Relaxed structures from a DFT study of Al(CH3)3I adsorbed on Al-terminated D023-ZrAl3(110)

They can include metastable forms and reference structures, such as a clean host or a free molecule. Learned potentials proposed many of the starting structures, and made any amorphous part.

A slab (Al67C3H9IZr18), relaxed in rev-vdW-DF2 with the first 48 atoms held:
98
Lattice="12.1265 0 0 -0.2084 12.1247 0 0 0 27.5" pbc="T T F"
Al 6.063 0 6
Al 0.993 1.01 6
Al 8.05 2.021 6
Al 2.979 3.031 6
Al 10.036 4.042 6
Al 4.966 5.052 6
Al -0.104 6.062 6
Al 6.952 7.073 6
Al 1.882 8.083 6
Al 8.938 9.094 6
Al 3.869 10.104 6
Al 10.925 11.114 6
Al 3.529 0.505 7.417
Zr 10.662 1.439 7.417
Zr 5.437 2.602 7.417
Al 0.444 3.537 7.417
Al 7.502 4.546 7.417
Zr 2.508 5.481 7.417
Zr 9.41 6.644 7.417
Al 4.416 7.579 7.417
Al 11.474 8.588 7.417
Zr 6.481 9.523 7.417
Zr 1.256 10.685 7.417
Al 8.389 11.62 7.417
Al 6.063 0 8.834
Al 0.993 1.01 8.834
Al 8.05 2.021 8.834
Al 2.979 3.031 8.834
Al 10.036 4.042 8.834
Al 4.966 5.052 8.834
Al -0.104 6.062 8.834
Al 6.952 7.073 8.834
Al 1.882 8.083 8.834
Al 8.938 9.094 8.834
Al 3.869 10.104 8.834
Al 10.925 11.114 8.834
Zr 3.451 0.581 10.25
Al 10.584 1.516 10.25
Al 5.515 2.525 10.25
Zr 0.522 3.46 10.25
Zr 7.423 4.623 10.25
Al 2.43 5.558 10.25
Al 9.488 6.567 10.25
Zr 4.495 7.502 10.25
Zr 11.396 8.665 10.25
Al 6.403 9.599 10.25
Al 1.334 10.608 10.25
Zr 8.467 11.543 10.25
Al 6.061 0 11.588
Al 8.048 2.019 11.582
Al 10.036 4.041 11.574
Al -0.105 6.059 11.585
Al 1.885 8.084 11.581
Al 3.869 10.106 11.588
Al 1 1.017 11.694
Al 2.972 3.024 11.693
Al 4.98 5.067 11.724
Al 6.94 7.061 11.72
Al 8.952 9.105 11.722
Al 10.91 11.099 11.727
Zr 10.65 1.447 13.041
Zr 5.447 2.594 13.044
Zr 2.5 5.493 13.04
Zr 9.422 6.63 13.05
Zr 6.471 9.533 13.05
Zr 1.264 10.674 13.045
Al 3.433 0.598 13.381
Al 0.532 3.452 13.379
Al 7.44 4.606 13.42
Al 4.478 7.523 13.414
Al 11.415 8.642 13.431
Al 8.447 11.561 13.42
Al 6.05 0.003 14.24
Al 8.048 2.019 14.23
Al 10.039 4.037 14.214
Al 1.886 8.084 14.226
Al 3.865 10.118 14.239
Al -0.1 6.054 14.266
Al 4.98 5.073 14.544
Al 6.945 7.064 14.535
Al 8.948 9.101 14.538
Al 10.905 11.097 14.547
Al 0.925 0.946 14.568
Al 3.041 3.103 14.565
H 0.642 5.066 16.344
H 10.431 2.259 16.819
I 2.032 1.956 16.971
H 11.241 5.758 17.002
C 0.1 5.341 17.271
H 0.689 6.128 17.766
C 10.486 2.503 17.893
H 9.534 3 18.155
Al 12.016 3.667 18.336
H 10.513 1.548 18.444
C 0.749 3.575 20.105
H 1.757 4.017 20.111
H 0.831 2.544 20.483
H 0.15 4.139 20.842

A slab (Al67C3H9IZr18), relaxed in rev-vdW-DF2 with the first 48 atoms held:
98
Lattice="12.1265 0 0 -0.2084 12.1247 0 0 0 27.5" pbc="T T F"
Al 6.063 0 6
Al 0.993 1.01 6
Al 8.05 2.021 6
Al 2.979 3.031 6
Al 10.036 4.042 6
Al 4.966 5.052 6
Al -0.104 6.062 6
Al 6.952 7.073 6
Al 1.882 8.083 6
Al 8.938 9.094 6
Al 3.869 10.104 6
Al 10.925 11.114 6
Al 3.529 0.505 7.417
Zr 10.662 1.439 7.417
Zr 5.437 2.602 7.417
Al 0.444 3.537 7.417
Al 7.502 4.546 7.417
Zr 2.508 5.481 7.417
Zr 9.41 6.644 7.417
Al 4.416 7.579 7.417
Al 11.474 8.588 7.417
Zr 6.481 9.523 7.417
Zr 1.256 10.685 7.417
Al 8.389 11.62 7.417
Al 6.063 0 8.834
Al 0.993 1.01 8.834
Al 8.05 2.021 8.834
Al 2.979 3.031 8.834
Al 10.036 4.042 8.834
Al 4.966 5.052 8.834
Al -0.104 6.062 8.834
Al 6.952 7.073 8.834
Al 1.882 8.083 8.834
Al 8.938 9.094 8.834
Al 3.869 10.104 8.834
Al 10.925 11.114 8.834
Zr 3.451 0.581 10.25
Al 10.584 1.516 10.25
Al 5.515 2.525 10.25
Zr 0.522 3.46 10.25
Zr 7.423 4.623 10.25
Al 2.43 5.558 10.25
Al 9.488 6.567 10.25
Zr 4.495 7.502 10.25
Zr 11.396 8.665 10.25
Al 6.403 9.599 10.25
Al 1.334 10.608 10.25
Zr 8.467 11.543 10.25
Al 6.064 0 11.588
Al 8.049 2.018 11.589
Al 10.034 4.04 11.582
Al -0.104 6.065 11.584
Al 1.882 8.083 11.58
Al 3.869 10.105 11.584
Al 1.008 1.025 11.727
Al 2.966 3.018 11.722
Al 4.977 5.063 11.72
Al 6.938 7.059 11.719
Al 8.946 9.102 11.694
Al 10.919 11.109 11.693
Zr 10.653 1.449 13.048
Zr 2.496 5.493 13.049
Zr 9.416 6.632 13.036
Zr 6.469 9.529 13.042
Zr 1.268 10.675 13.046
Zr 5.446 2.591 13.051
Al 3.472 0.563 13.419
Al 0.502 3.482 13.431
Al 7.439 4.604 13.42
Al 4.474 7.519 13.417
Al 11.383 8.67 13.377
Al 8.482 11.526 13.377
Al 8.051 2.008 14.241
Al 10.031 4.044 14.227
Al 1.877 8.085 14.226
Al 3.871 10.104 14.232
Al 5.869 12.119 14.24
Al -0.105 6.073 14.261
Al 1.011 1.027 14.548
Al 2.969 3.022 14.538
Al 4.97 5.061 14.532
Al 6.936 7.055 14.538
Al 8.873 9.031 14.566
Al 10.989 11.167 14.558
H 11.435 7.102 16.302
H 8.347 6.348 16.984
I 9.795 10.114 16.98
H 11.66 5.619 17.284
C 11.67 6.722 17.318
H 0.557 7.058 17.584
C 8.397 6.715 18.024
H 7.593 7.456 18.166
Al 10.192 7.427 18.445
H 8.155 5.857 18.676
C 10.575 8.251 20.189
H 11.467 8.896 20.164
H 9.735 8.852 20.568
H 10.771 7.466 20.941

A slab (Al67C3H9IZr18), relaxed in rev-vdW-DF2 with the first 48 atoms held:
98
Lattice="12.1265 0 0 -0.2084 12.1247 0 0 0 27.5" pbc="T T F"
Al 6.063 0 6
Al 0.993 1.01 6
Al 8.05 2.021 6
Al 2.979 3.031 6
Al 10.036 4.042 6
Al 4.966 5.052 6
Al -0.104 6.062 6
Al 6.952 7.073 6
Al 1.882 8.083 6
Al 8.938 9.094 6
Al 3.869 10.104 6
Al 10.925 11.114 6
Al 3.529 0.505 7.417
Zr 10.662 1.439 7.417
Zr 5.437 2.602 7.417
Al 0.444 3.537 7.417
Al 7.502 4.546 7.417
Zr 2.508 5.481 7.417
Zr 9.41 6.644 7.417
Al 4.416 7.579 7.417
Al 11.474 8.588 7.417
Zr 6.481 9.523 7.417
Zr 1.256 10.685 7.417
Al 8.389 11.62 7.417
Al 6.063 0 8.834
Al 0.993 1.01 8.834
Al 8.05 2.021 8.834
Al 2.979 3.031 8.834
Al 10.036 4.042 8.834
Al 4.966 5.052 8.834
Al -0.104 6.062 8.834
Al 6.952 7.073 8.834
Al 1.882 8.083 8.834
Al 8.938 9.094 8.834
Al 3.869 10.104 8.834
Al 10.925 11.114 8.834
Zr 3.451 0.581 10.25
Al 10.584 1.516 10.25
Al 5.515 2.525 10.25
Zr 0.522 3.46 10.25
Zr 7.423 4.623 10.25
Al 2.43 5.558 10.25
Al 9.488 6.567 10.25
Zr 4.495 7.502 10.25
Zr 11.396 8.665 10.25
Al 6.403 9.599 10.25
Al 1.334 10.608 10.25
Zr 8.467 11.543 10.25
Al 6.066 0 11.586
Al 8.05 2.021 11.574
Al 10.037 4.043 11.582
Al -0.104 6.064 11.588
Al 1.88 8.083 11.588
Al 3.867 10.101 11.58
Al 1.008 1.026 11.727
Al 2.968 3.017 11.723
Al 4.978 5.064 11.72
Al 6.937 7.058 11.724
Al 8.945 9.101 11.693
Al 10.918 11.107 11.694
Zr 10.654 1.451 13.041
Zr 2.497 5.49 13.05
Zr 9.418 6.634 13.044
Zr 6.467 9.53 13.038
Zr 1.266 10.677 13.045
Zr 5.45 2.59 13.05
Al 3.473 0.562 13.432
Al 0.504 3.48 13.42
Al 7.441 4.606 13.42
Al 4.472 7.517 13.414
Al 11.378 8.682 13.383
Al 8.474 11.533 13.377
Al 8.054 2.018 14.214
Al 10.037 4.043 14.23
Al 12.018 6.076 14.24
Al 1.867 8.085 14.239
Al 3.867 10.098 14.224
Al 5.862 12.119 14.268
Al 1.01 1.03 14.548
Al 2.971 3.021 14.538
Al 4.975 5.059 14.535
Al 6.931 7.058 14.544
Al 8.866 9.03 14.564
Al 10.985 11.184 14.569
H 6.842 11.368 16.306
H 9.757 1.653 16.877
H 6.315 0.76 16.953
I 9.978 10.059 16.972
C 6.524 11.9 17.226
H 5.729 11.296 17.689
C 9.512 1.562 17.949
H 8.996 2.496 18.237
Al 8.167 12.123 18.34
H 10.466 1.537 18.501
H 7.809 10.205 20.056
C 8.224 11.224 20.089
H 9.242 11.16 20.502
H 7.618 11.789 20.82

A slab (Al67C3H9IZr18), relaxed in rev-vdW-DF2 with the first 48 atoms held:
98
Lattice="12.1265 0 0 -0.2084 12.1247 0 0 0 27.5" pbc="T T F"
Al 6.063 0 6
Al 0.993 1.01 6
Al 8.05 2.021 6
Al 2.979 3.031 6
Al 10.036 4.042 6
Al 4.966 5.052 6
Al -0.104 6.062 6
Al 6.952 7.073 6
Al 1.882 8.083 6
Al 8.938 9.094 6
Al 3.869 10.104 6
Al 10.925 11.114 6
Al 3.529 0.505 7.417
Zr 10.662 1.439 7.417
Zr 5.437 2.602 7.417
Al 0.444 3.537 7.417
Al 7.502 4.546 7.417
Zr 2.508 5.481 7.417
Zr 9.41 6.644 7.417
Al 4.416 7.579 7.417
Al 11.474 8.588 7.417
Zr 6.481 9.523 7.417
Zr 1.256 10.685 7.417
Al 8.389 11.62 7.417
Al 6.063 0 8.834
Al 0.993 1.01 8.834
Al 8.05 2.021 8.834
Al 2.979 3.031 8.834
Al 10.036 4.042 8.834
Al 4.966 5.052 8.834
Al -0.104 6.062 8.834
Al 6.952 7.073 8.834
Al 1.882 8.083 8.834
Al 8.938 9.094 8.834
Al 3.869 10.104 8.834
Al 10.925 11.114 8.834
Zr 3.451 0.581 10.25
Al 10.584 1.516 10.25
Al 5.515 2.525 10.25
Zr 0.522 3.46 10.25
Zr 7.423 4.623 10.25
Al 2.43 5.558 10.25
Al 9.488 6.567 10.25
Zr 4.495 7.502 10.25
Zr 11.396 8.665 10.25
Al 6.403 9.599 10.25
Al 1.334 10.608 10.25
Zr 8.467 11.543 10.25
Al 6.067 0 11.587
Al 8.05 2.02 11.578
Al 10.037 4.042 11.584
Al -0.104 6.063 11.588
Al 1.879 8.082 11.588
Al 3.867 10.101 11.58
Al 1.008 1.026 11.727
Al 2.968 3.017 11.723
Al 4.977 5.064 11.72
Al 6.938 7.059 11.721
Al 8.946 9.101 11.694
Al 10.919 11.109 11.692
Zr 10.652 1.452 13.045
Zr 9.417 6.632 13.042
Zr 6.468 9.529 13.036
Zr 1.265 10.676 13.047
Zr 5.45 2.59 13.05
Zr 2.497 5.49 13.05
Al 3.475 0.561 13.434
Al 0.503 3.481 13.419
Al 7.44 4.605 13.416
Al 4.475 7.516 13.419
Al 11.377 8.68 13.381
Al 8.471 11.532 13.373
Al 8.054 2.019 14.22
Al 10.037 4.045 14.232
Al 12.017 6.077 14.239
Al 1.869 8.085 14.24
Al 3.87 10.098 14.223
Al 6.075 0.002 14.274
Al 1.01 1.029 14.548
Al 2.971 3.021 14.539
Al 4.975 5.057 14.534
Al 6.934 7.058 14.541
Al 8.874 9.028 14.565
Al 10.976 11.182 14.557
H 6.789 11.359 16.213
I 9.936 9.989 16.982
H 6.428 8.417 17.226
C 6.503 11.798 17.192
H 7.097 0.701 17.258
H 5.403 11.815 17.264
C 6.656 8.651 18.281
Al 7.309 10.502 18.476
H 7.366 7.894 18.65
H 5.716 8.51 18.844
H 8.748 12.069 19.958
C 8.152 11.159 20.127
H 8.807 10.408 20.595
H 7.378 11.417 20.87
